{"compound": "(111) slab in vacuum with 5 cation layers cleaved from bulk cubic ZrO2 (space group P-43m)", "system": "2 F in place of one O, substitution density 2 per 45 Å² on each surface", "method": "LDA on r²SCAN+rVV10 geometries", "remark": "not checked against measurements", "energy of the crystal that it was cut from relative to the bulk monoclinic (P21/c) phase [meV per cation]": 65.1}